First-principles data

Within r2SCAN, Tl2C2O4 in P21/c is found to have an elastic constant (C44) of 10.6 GPa, an elastic constant (C55) of 14.2 GPa, an elastic constant (C66) of 5.4 GPa, an elastic constant (C15) of 1.9 GPa, an elastic constant (C25) of 8.7 GPa and an elastic constant (C35) of -0.5 GPa. H2OSrV in #140 was studied in r2SCAN, where its elastic constant (C11) equals 186 GPa, its elastic constant (C12) equals 53.5 GPa, its elastic constant (C13) equals 45.2 GPa, its elastic constant (C33) equals 228 GPa, its elastic constant (C44) equals 64.6 GPa and its elastic constant (C66) equals 79.4 GPa. BiMg3Sb in #2 was studied in r2SCAN+rVV10, where its elastic constant (C44) equals 15.2 GPa, its elastic constant (C55) equals 16.8 GPa, its elastic constant (C66) equals 2.7 GPa, its elastic constant (C14) equals 5.5 GPa, its elastic constant (C15) equals 0.4 GPa and its elastic constant (C16) equals 0.6 GPa. MgO6Pb2W in #62 was studied in r2SCAN, where its elastic constant (C44) equals 64.3 GPa, its elastic constant (C55) equals 48.1 GPa and its elastic constant (C66) equals 71.9 GPa. BaCoFeP2 in #119 was studied in r2SCAN, where its elastic constant (C11) equals 146 GPa, its elastic constant (C12) equals 7.5 GPa, its elastic constant (C13) equals 46.4 GPa, its elastic constant (C33) equals 118 GPa, its elastic constant (C44) equals 49.5 GPa and its elastic constant (C66) equals 62.3 GPa. Within r2SCAN, InIr4La8 in #12 is found to have an elastic constant (C44) of 20.0 GPa, an elastic constant (C55) of 13.4 GPa, an elastic constant (C66) of 17.6 GPa, an elastic constant (C15) of 3.6 GPa, an elastic constant (C25) of -0.5 GPa and an elastic constant (C35) of -8.1 GPa. Within r2SCAN, Au2O16S4Sr in #15 is found to have an elastic constant (C11) of 74.1 GPa, an elastic constant (C12) of 22.1 GPa, an elastic constant (C13) of 7.8 GPa, an elastic constant (C22) of 57.2 GPa, an elastic constant (C23) of 23.5 GPa and an elastic constant (C33) of 31.0 GPa. Within r2SCAN+rVV10, CH6CaN2O10Re2 in #2 is found to have an elastic constant (C11) of 55.9 GPa, an elastic constant (C12) of 21.8 GPa, an elastic constant (C13) of 22.4 GPa, an elastic constant (C22) of 43.3 GPa, an elastic constant (C23) of 21.5 GPa and an elastic constant (C33) of 41.9 GPa.